DFT results

Crystal & Symmetry & Case & Method & Remark & Result \\
\hline
platinum adatom on a single layer of GaS in vacuum, with no substrate & - & - & r2SCAN+rVV10 + SOC & such values missed their lab check & (+1/0) defect level above the top of the valence band -0.03 eV; (+1/0) defect level below the bottom of the conduction band 2.83 eV; defect level ε(+1/0) with respect to the vacuum level -6.52 eV; (0/-1) defect level above the top of the valence band 2.36 eV; (0/-1) defect level below the bottom of the conduction band 0.45 eV; defect level ε(0/-1) with respect to the vacuum level -4.14 eV \\
bixbyite In2O3 & Ia-3 & Al on In's site next to Mo on In's site, charge +1, spin 1, on the In site with 6 O at a mean 2.18 Å and the In site with 6 O at a mean 2.19 Å, about C1 symmetry, nucleus: In with 6 O at 2.16 to 2.28 Å, 3.38 Å from the atom with the most spin & DD-PBE0 on HSE06 geometries & - & quadrupolar coupling constant C$_Q$ of ¹¹⁵In 181 MHz; Voronoi atomic spin population ρ 0.011 electrons \\
2H-MoSe2 & P63/mmc & Sr on Mo's site, in the growth that favours it most, with chemical potentials relative to the elements of -4.74 eV for Sr and -2.27 eV for Mo & r2SCAN+rVV10 with HSE06 band edges & not checked against measurements & energy of formation for net charge 0 with the electron chemical potential at the VBM 5.59 eV; energy of formation for net charge -2 with the electron chemical potential at the VBM 6.70 eV \\
InGaZnO$_4$ in the amorphous phase & - & Zn atom (bonded to 5 O; 3.53 Å from the defect) at an O vacancy with one H 3.4 Å away (charge -1; as H on metal; the missing O was bonded to 3 In and 1 Ga; the metals nearest to the vacant site are Ga at 1.5 Å, Zn at 1.9 Å, Ga at 2.2 Å, Zn at 3.2 Å and Ga at 3.3 Å) & HSE06 on r2SCAN geometries & such values missed their lab check; a learned potential made the glass; metals trap two of the electrons, and in HSE06 such forms are almost never as stable as charge +1 & C_Q (e²qQ/h) of ⁶⁷Zn 28.4 MHz \\
a-In-Ga-O (cation ratio In:Ga = 1:5) & - & O atom (bonded to 3 Ga; 4.00 Å from the defect) at an O vacancy (charge 0; the missing O was bonded to 1 In and 2 Ga; nearest metals Ga at 1.6 Å, Ga at 2.1 Å, In at 2.2 Å, Ga at 3.0 Å and Ga at 3.3 Å) & HSE06 on r2SCAN geometries & such values missed their lab check; a learned potential made the glass & C_Q(¹⁷O) 6.38 MHz \\
cubic NiAl intermetallic & Pm$\bar{3}$m, cubic & under a constant hydrostatic tension of 2 GPa, in shear on (110) along [001], other stresses relaxed, stress and strain counted from the hydrostatic state & r²SCAN & not checked against measurements; approximate; only a few wavevectors were tested & σ$_{true}$ at first loss of stability (by phonon softening) 17.1 GPa; engineering shear strain at which the crystal first becomes unstable 18.8 % \\
amorphous multicomponent oxide with In, Ga and Zn cations in a mole ratio of 1:3:6 & - & O atom (bonded to 1 In, 1 Ga and 2 Zn; 3.10 Å from the defect) at an O vacancy holding one H (charge +1; as H on metal; the missing O was bonded to 1 Ga and 3 Zn; nearest metals Ga at 1.7 Å, Zn at 2.0 Å, Zn at 2.1 Å, Zn at 2.6 Å and Zn at 3.4 Å) & r²SCAN & not checked against measurements; a learned potential made the glass; without the cell's charged background, about 0.2 eV higher per unit of positive charge; with the core hole its sign may differ & initial-state chemical shift of the O 1s binding energy from its mean in the defect-free film -0.12 eV; O 1s BE shift (initial state only, same atom, defective minus pristine) -0.10 eV \\
clean hexagonal La$_2$O$_3$(0001) & - & surface O atom (bonded to 4 La; 0.9 Å below the adsorbate-free surface's top heavy atom; one of 3 alike) beside reacted hexafluorobutadiene (split into 3 × F (on La) and C4F3 (on La and O)), coverage 0.83 per nm² & r2SCAN on r2SCAN+rVV10 geometries & other products may be lower & initial-state Bader charge of O (no core hole) -1.36 e; range of initial-state O 1s core-level shifts among like atoms (max − min) 0.11 eV \\
cubic Ni$_3$Al intermetallic & Pm$\bar{3}$m, cubic & S$_\text{i}$ defect, most stable site, S next to 6 Ni & r²SCAN & run without spin, though r2SCAN would give the crystal moments; rough, from a coarse k-mesh & relaxation volume 19.9 Å3 \\
an extra Rh atom in amorphous Ta3N5 & - & mean over cells' lowest sites & HSE06 on r2SCAN geometries & not checked against measurements; a learned potential made the glass & (+3/+1) defect level above the top of the valence band 1.40 eV \\
bare non-crystalline Al$_2$O$_3$ & - & Cl atom (bonded to Ti; Cl-Ti 2.24 Å) of intact adsorbed TiCl4, coverage 0.90 per nm² & PBEsol ΔSCF on r2SCAN+rVV10 geometries & not checked against measurements; one small patch, and a learned potential made the glass; at best metastable, as a reacted form is lower & Cl 2p3/2 core-level shift (CLS) from the line of Cl bound to Ti in gas-phase TiCl$_4$ -1.31 eV \\
alpha-quartz GeO$_2$ & - & P$_\text{Ge}$–Hf$_\text{Ge}$ center, charge 0, spin 1/2, about C1 symmetry, nucleus: O with 2 Ge at 1.73 to 1.79 Å, 1.79 Å from the atom with the most spin, the higher in isotropic coupling's size of 2 such & PBEsol on HSE06 geometries & this charge is never the stable one & isotropic ¹⁷O HFCC -128 MHz; ¹⁷O dipolar hyperfine coupling T (A∥ = a$_{iso}$ + 2T) -10.8 MHz; ¹⁷O NQCC -7.74 MHz; Voronoi atomic spin population ρ 0.081 electrons \\
Re(0001) (clean surface) & - & ordered monolayer of the carboxylic acid C9H18O2 (R-COOH → RCOO* + ½ H2, R = octyl), 3.81 molecules per nm², 1 per cell & optB88-vdW on rev-vdW-DF2 geometries & not checked against measurements & energy change per molecule on reaction of the gas with the uncoated surface (negative if energy is released) -2.38 eV \\
diamond cubic Si & Fd$\bar{3}$m, cubic & S$_\text{Si}$–Au$_\text{Si}$ center, net spin 2 μB at charge +1 and 1 μB at charge 0 & HSE06 & the spin is unsure; such values missed their lab check & emission linewidth at 0 K for electron capture by the +1 charge state 0.11 eV; full width at half maximum of the emission band at 0 K for hole capture at charge 0 0.12 eV \\
4H-SiC & P6$_3$mc, hexagonal & O$_\text{i}$–Ti$_\text{Si}$ center, 4H polytype, charge -1, spin 1/2, on the quasi-cubic site of Si, about Cs symmetry, nucleus: Ti with 1 O at 1.95 Å and 4 C at 2.03 to 2.08 Å, part of the defect and with the most spin & HSE06 & not checked against measurements; this charge is never the stable one; sensitive to the k-mesh & quadrupole coupling constant eQV_zz/h for titanium-47 39.7 MHz; EFG asymmetry (V$_{xx}$ − V$_{yy}$)/V$_{zz}$ 0.24 \\
fluorinated monoclinic HfO$_2$(001) with 7.6 × 10¹⁴ bridging F atoms/cm² & - & N atom (bonded to 2 C and Hf, and to Hf of the surface; one of 2 alike) of intact adsorbed HfCp(NMe2)3, coverage 0.95 per nm² & r2SCAN on r2SCAN+rVV10 geometries & one of several forms of this termination; the surface is metastable, as it has a lower form & initial-state Bader charge of N (no core hole) -1.29 e; q$_{Bader}$(N) with the core hole (hole charge included) -1.20 e; screening electrons gained by the adsorbate with the core hole (Bader count, which overstates charge transfer) 0.23; range of initial-state N 1s core-level shifts among like atoms (max − min) 0.16 eV \\